formula	space group	method	Hill shear modulus [GPa]	Hill-averaged Young's modulus [GPa]	highest Γ-point phonon frequency of the simulation cell [cm⁻¹]	ΔE_mix vs. Immm Hf2AlSi2 and Immm Hf2AlGe2 [meV per atom]	VRH Poisson's ratio	longitudinal sound velocity v_l (polycrystalline) [km s⁻¹]
monoclinic Hf4Al2Si3Ge	Cm	PET-OMAD-S (machine-learned potential)	72.46	183.3	440.5	3.259	0.265	4.956